Simulation summary

| compound | space group | system | method | remark | result |
|---|---|---|---|---|---|
| Bi3YO4Se2 | Amm2, #38 | - | HSE03+SOC | - | mean electron mass 0.33 m_e |
| ZnSnSeTe | - | neutral Sn-on-Zn antisite in a sheet, 36-atom cell, from the pure elements | DFT (r2SCAN) | - | defect formation energy 1.13 eV |
| AuCu3Rb4O8 | Cm, #8 | - | DFT (r2SCAN) | - | energy of mixing from RbCuO2 and RbAuO2 in the Cmcm structure 5.266 meV/atom |
| CuAlTe2 | I-42d | Na substituting for Al, 1 in 8 | PET-OMat-S (machine-learned potential) | - | substitution energy 0.57 eV |
| Ba3Zn2NiO6 | C2 | - | r2SCAN+rVV10 | - | energy of formation -2.20 eV/atom |
| ZrHfSc6Mg4 | I4/mmm, #139 | - | DFT-LDA | doubtful: it includes the strain energy of another functional's geometry | energy of mixing from Mg2Sc3Hf and Mg2Sc3Zr in the P4/mmm structure 0.500 meV/atom |
| Zr6B2CS3 | P-1, #2 | Se substituting for S (site 1 of 2), 1 in 9 | DFT (r2SCAN) | - | substitution energy 0.77 eV |
| Ga2ZnS4 | P-42m, #111 | Cd substituting for Zn, 1 in 4 | hybrid DFT (HSE06) | - | calculated widest gap near the Fermi level 3.043 eV; calculated gap between filled and empty levels 3.043 eV |